{"compound": "LiB7", "space_group": "Cmmm, No. 65", "method": "DFT-PBE", "density [g cm⁻³]": 2.11, "energy above the convex hull of competing phases [meV/atom]": 164, "E_coh per atom [eV atom⁻¹]": 5.63, "DOS at the Fermi level [per eV per atom]": 0.32}
{"compound": "V2Co21B6", "space_group": "Fm-3m", "method": "DFT-r2SCAN", "heat of formation [eV atom⁻¹]": -0.17}
{"compound": "AlOF", "space_group": "Pnma", "method": "DFT-r2SCAN", "V/N [Å3/atom]": 10.1}
{"compound": "Be2H2S3O12", "space_group": "P1, No. 1", "method": "DFT-PBE", "density [g cm⁻³]": 2.11, "E_coh per atom [eV atom⁻¹]": 4.63}
{"compound": "PdPtSi", "space_group": "P-62m", "method": "DFT-r2SCAN", "V/N [Å3/atom]": 14.4}
{"compound": "FeAgBa2O5", "space_group": "P4/mmm, No. 123", "method": "DFT-r2SCAN", "V/N [Å3/atom]": 14.3}
{"compound": "Mo3Si2O13", "space_group": "P1, No. 1", "method": "DFT-r2SCAN", "theoretical band gap E_g [eV]": 2.13}
{"compound": "Re2O4Cl5", "space_group": "P1, No. 1", "method": "r²SCAN+rVV10", "remark": "the magnetic order is undecided", "maximum atomic magnetic moment μ_max [Bohr magnetons]": 0.29, "magnetic polarization J [T]": 0.05, "lowest energy among non-FM spin configurations, referenced to FM [meV per magnetic atom]": 0.0}
{"compound": "U2YS2", "space_group": "P-3m1, No. 164", "method": "DFT-r2SCAN", "magnetic moment per atom [Bohr magnetons per atom]": 0.00}
{"compound": "C2H5SCl", "space_group": "P21", "method": "PET-MAD, harmonic (on a structure that the potential relaxed and DFT didn't)", "lowest Γ-point optical phonon frequency from a machine-learned potential (negative if imaginary) [cm-1]": -32, "highest Γ-point phonon frequency without LO-TO splitting (machine-learning potential) [cm-1]": 3135, "lowest phonon frequency at cell-doubling wavevectors from a machine-learning potential (negative if imaginary) [cm-1]": -42, "wavenumber of the largest imaginary mode from a machine-learned force field (written as negative, 0 if absent) [cm-1]": -42, "maximum phonon frequency (machine-learning potential) [cm-1]": 3135}
{"compound": "Cr2O3F", "space_group": "Pmc21, No. 26", "method": "PBE+U", "maximum atomic magnetic moment μ_max [Bohr magnetons]": 2.30, "magnetic polarization J [T]": 0.87, "modulus of the electron spin polarization P(E_F) [%]": 100, "lowest energy among non-FM spin configurations, referenced to FM [meV per magnetic atom]": 23}
{"compound": "ScMnBa2O5", "space_group": "Pmc21, No. 26", "method": "r²SCAN+U", "V/N [Å3/atom]": 14.9}